Calculated properties

| Compound | Case | Method | Remark | Result |
|---|---|---|---|---|
| In-Ga-Zn oxide (amorphous, 1:1:4 metal atomic ratio) | Zn atom (bonded to 4 O at 1.92 to 2.01 Å), defect-free, melt-quenched sample 4 | LAK on r2SCAN geometries | such values missed their lab check; a learned potential made the glass | ⁶⁷Zn quadrupolar coupling constant C_Q 10.8 MHz |
| amorphous In-Zn oxide (In:Zn = 1:1) | Zn atom (bonded to 4 O at 1.91 to 2.06 Å), defect-free, quenched sample 3 | r2SCAN with semicore states | such values missed their lab check; a learned potential made the glass | ⁶⁷Zn quadrupolar coupling constant C_Q -17.8 MHz |
| InGaZnO$_4$ (amorphous, quench rate = 3 K/ps) | Zn atom (bonded to 5 O; 3.83 Å from the defect) at an O vacancy (charge 0; the missing O was bonded to 1 In, 1 Ga and 2 Zn; nearest metals In at 1.5 Å, Ga at 1.8 Å, Zn at 2.2 Å, Zn at 2.7 Å and Ga at 3.5 Å) | r2SCAN | such values missed their lab check; a learned potential made the glass; includes a lasting rearrangement of the glass | ⁶⁷Zn quadrupolar coupling constant C_Q 21.0 MHz; electric field gradient asymmetry parameter 0.55 |
| In-Ga-Zn oxide (amorphous, 4:2:3 metal atomic ratio) | Zn atom (bonded to 4 O; 2.83 Å from the defect) at an O vacancy holding one H (charge +1; as H on metal; the missing O was bonded to 3 In; nearest metals In at 2.0 Å, In at 2.5 Å, Zn at 2.8 Å, In at 2.9 Å and In at 3.3 Å) | HSE06 on r2SCAN geometries | such values missed their lab check; a learned potential made the glass | ⁶⁷Zn quadrupolar coupling constant C_Q -20.9 MHz |
| amorphous ternary oxide containing gallium and zinc in a mole ratio of 1 to 2 | Zn atom (bonded to 4 O; 2.10 Å from the defect) at an O vacancy holding one H (charge -1; as H on metal; the missing O was bonded to 4 Zn; nearest metals Zn at 1.6 Å, Zn at 1.8 Å, Zn at 1.9 Å, Zn at 2.1 Å and Zn at 2.9 Å) | HSE06 on r2SCAN geometries | such values missed their lab check; a learned potential made the glass; it may ionize in a larger cell; metals trap two of the electrons, and in HSE06 such forms are almost never as stable as charge +1 | ⁶⁷Zn quadrupolar coupling constant C_Q -20.5 MHz |
| amorphous In-Ga-Zn oxide (In:Ga:Zn = 1:3:6) | Zn atom (bonded to 4 O at 1.91 to 2.11 Å), defect-free, quenched sample 4 | HSE06 on r2SCAN geometries | such values missed their lab check; a learned potential made the glass | ⁶⁷Zn quadrupolar coupling constant C_Q 36.1 MHz |
| amorphous ternary oxide containing gallium and zinc in a mole ratio of 1 to 1 | Zn atom (bonded to 4 O at 1.92 to 2.05 Å) (the higher in coupling of 2 such), defect-free, melt-quenched sample 1 | LAK on r2SCAN geometries | such values missed their lab check; a learned potential made the glass | ⁶⁷Zn quadrupolar coupling constant C_Q 14.8 MHz |
| amorphous In-Zn oxide (In:Zn = 1:5) | Zn atom (bonded to 5 O; 3.49 Å from the defect) at an O vacancy (charge 0; the missing O was bonded to 3 In and 2 Zn; nearest metals In at 1.5 Å, Zn at 2.2 Å, Zn at 2.3 Å, In at 2.6 Å and In at 2.6 Å) | LAK on r2SCAN geometries | such values missed their lab check; a learned potential made the glass | ⁶⁷Zn quadrupolar coupling constant C_Q 13.1 MHz |